First-principles data

| Crystal | Space group | Case | Theory | Remark | Result |
|---|---|---|---|---|---|
| Pt₂AuAg | No. 10 | - | DFT-PBEsol | - | average DOS within approximately ±0.4 eV of the Fermi level 0.541 states/eV per atom |
| ZrN | P63/mmc | - | DFT-PBE | - | average DOS within approximately ±0.4 eV of the Fermi level 0.253 states/eV per atom |
| Ni2Si | Pnma | - | DFT-PBE | - | average DOS within approximately ±0.4 eV of the Fermi level 0.422 states/eV per atom |
| Sc₃B₅As₈ | No. 6 | - | DFT-r2SCAN | - | average DOS within approximately ±0.4 eV of the Fermi level 0.245 states/eV per atom |
| Sn₂Si₂GeC₃ | No. 8 | - | DFT-PBE | - | average DOS within approximately ±0.4 eV of the Fermi level 0.222 states/eV per atom; highest zone-center phonon frequency of the computed cell 940.0 1/cm |
| CuNiSe₂ | No. 156 | neutral Se on the Cu site (site 1 of 3), periodic cell with 36 atoms | DFT-PBEsol | - | average DOS within approximately ±0.4 eV of the Fermi level 0.532 states/eV per atom |
| W3Ti5Si6Ge2 | Pmm2 | - | DFT-r2SCAN | - | average DOS within approximately ±0.4 eV of the Fermi level 0.449 states/eV per atom |
| MgAl₂ | No. 164 | neutral native Mg interstitial, periodic cell with 24 atoms | revPBE | - | average DOS within approximately ±0.4 eV of the Fermi level 0.396 states/eV per atom |
| ordered NbAs₀.₅P₀.₅ | No. 44 | neutral As on the Nb site (next to 2 As and 4 P), periodic cell with 36 atoms | r2SCAN+SOC | - | average DOS within approximately ±0.4 eV of the Fermi level 0.356 states/eV per atom |
| Ba2HgBi2 | Ibam | - | revTPSS | - | average DOS within approximately ±0.4 eV of the Fermi level 0.243 states/eV per atom |
| IrPt2Cu3 | P3m1 | Ga substituting for Pt (next to 6 Cu and 6 Pt), 25% Ga | DFT (LDA) | - | average DOS within approximately ±0.4 eV of the Fermi level 0.775 states/eV per atom; largest local spin magnetic moment μ_spin 0.000 μ_B |
| ordered Ta₀.₈₇₅Nb₀.₁₂₅C | No. 12 | neutral Ta vacancy defect (site 1 of 4), periodic cell with 32 atoms | DFT-r2SCAN | - | average DOS within approximately ±0.4 eV of the Fermi level 0.288 states/eV per atom |
| PtSeTe | No. 156 | Sb substitutional on Te, sublattice concentration 1/9 | DFT-PBEsol | - | average DOS within approximately ±0.4 eV of the Fermi level 0.304 states/eV per atom |
| TaNi₃ | No. 59 | Nb substitutional on Ta, sublattice concentration 1/8 | DFT-PBE | - | average DOS within approximately ±0.4 eV of the Fermi level 0.642 states/eV per atom |
| PbSn | No. 166 | - | DFT-PBE | doubtful: the k-mesh, or the interpolation on it, may be too coarse | average DOS within approximately ±0.4 eV of the Fermi level 0.671 states/eV per atom |
| La2BiO2 | I4/mmm | neutral H interstitial, 25-atom cell | PBE+D3(BJ) | - | average DOS within approximately ±0.4 eV of the Fermi level 0.126 states/eV per atom |